r2SCAN meta-GGA gives MoPd4Au in Pmmm a bulk modulus B0 of 201 GPa.